Simulation summary

Q: What does MACE-MPA-0 (machine-learned potential) give for the point defect Ga_Sn in Pt2Si2Sn (space group #194) (1/8 substitution)?
A: The substitutional energy is -0.21 eV.

Task: estimate the HISS result for a (100) slab of SZr (≈9 Å thick, S → Se substitution at the outermost S sites).
Answer: near-Fermi-level density of states (DOS, window half-width ≈ 0.2 eV) 0.512 states/eV per atom

Task: estimate the PBEsol result for S substituting for C in rock-salt TiC (space group Fm-3m) (1 in 27).
Answer: near-Fermi-level density of states (DOS, window half-width ≈ 0.4 eV) 0.193 states/eV per atom

Task: estimate the HSE12s result for a (1 0 0) slab of Fe2MnPt (space group #139) (5.4 Å thick film) (remark: not the ground state).
Answer: work function 4.11 eV

Task: estimate the PET-MAD-S 1.6 (machine-learned potential) result for ordered Mg0.5Cd0.5Se0.25Te0.75 (space group #6).
Answer: atomic volume 32.6 Å^3/atom

Task: estimate the PBEsol result for ordered FeCo2Si0.5Ge1.5 (space group #25).
Answer: atomic volume 12.1 Å^3/atom

Task: estimate the PBEsol result for the neutral point defect Bi_Sb in Ag4BiSb (space group #216) (48-atom supercell) (remark: doubtful).
Answer: near-Fermi-level density of states (DOS, window half-width ≈ 0.4 eV) 0.392 states/eV per atom

Task: estimate the r2SCAN result for a neutral Ru vacancy in Sc3Ru2IrAl3 (space group P-62m) (27-atom cell).
Answer: near-Fermi-level density of states (DOS, window half-width ≈ 0.4 eV) 0.628 states/eV per atom